## monoclinic InGaZnO4 (P2/m), W(In), Ga and Zn ordered in rows, charge +3, on the In site with 6 O at 2.15 to 2.21 Å, atom: O with 1 W at 1.87 Å, 1 Zn at 2.15 Å and 2 In at 2.30 to 2.48 Å, 1.9 Å from the defect
HSE06 ΔSCF on r2SCAN geometries results
remark: such values missed their lab check
O 1s binding energy shift with respect to the corresponding site in the pristine bulk: 1.68 eV
O 1s binding energy minus its site-averaged value in the defect-free lattice: 1.44 eV